Simulation summary

Formula	Case	Method	Remark	NQCC C_Q for ¹⁷O [MHz]	η$_{Q}$
a-InGaZnO$_{4}$ obtained at a quenching rate of 270 K ps⁻¹	O atom (of a hydroxyl; neighbours Ga at 1.88 Å (which has 4 O), In at 2.24 Å (6 O), Zn at 2.25 Å (5 O); H at 1.001 Å; 1.0 Å from the defect) at interstitial H (charge +1; as a hydroxyl; nearest metals Ga at 2.3 Å, Ga at 2.7 Å, Zn at 2.7 Å, In at 2.8 Å and Zn at 3.0 Å)	LAK on r²SCAN geometries	such values missed their lab check; a learned potential made the glass; the sign means little, as η is near 1	-4.81	0.93